| Compound | Space group | Case | Method | Remark | Result |
|---|---|---|---|---|---|
| GaBNP | - | neutral Ga antisite on the B site in a sheet, 32-atom simulation cell | DFT-PBEsol | doubtful: the result may have an error that comes from the set-up or the analysis | mean outward NN displacement Δr around the defect 0.386 Å |
| HfNb3WC5 | R3m | neutral C vacancy (site 4 of 5), 40-atom cell | DFT (r2SCAN) | - | mean outward NN displacement Δr around the defect 0.036 Å; max. displacement of host atoms 0.068 Å |
| InCo₄Se₈ | F-43m | neutral vacancy on the Co sublattice, 26-atom simulation cell | DFT (r2SCAN) | - | mean outward NN displacement Δr around the defect 0.143 Å; max. displacement of host atoms 0.293 Å |
| Nb₃Ta₃AsP₅ | P1 | neutral vacancy on the Ta sublattice (next to 4 As and 2 P), 48-atom simulation cell | DFT (r2SCAN) | - | mean outward NN displacement Δr around the defect -0.062 Å; max. displacement of host atoms 0.085 Å |
| AuPd₂Sc₅ | I4/mcm | neutral Sc antisite on the Au site, 32-atom simulation cell | DFT (r2SCAN) | - | mean outward NN displacement Δr around the defect 0.160 Å; max. displacement of host atoms 0.219 Å |
| MoTiNb₂C₄ | I-4m2 | neutral Nb antisite on the Ti site, 32-atom simulation cell | DFT (r2SCAN) | - | mean outward NN displacement Δr around the defect 0.026 Å; max. displacement of host atoms 0.109 Å |
| V6RhCo | Pm-3 | neutral Co vacancy, 32-atom cell | DFT (r2SCAN) | - | mean outward NN displacement Δr around the defect 0.032 Å; max. displacement of host atoms 0.035 Å |
| TlO₃Cl | R3m | neutral vacancy on the Cl sublattice, 35-atom simulation cell | DFT (r2SCAN) | doubtful: the cell's symmetry or starting geometry may have kept it from a lower structure | mean outward NN displacement Δr around the defect -0.282 Å; max. displacement of host atoms 0.554 Å |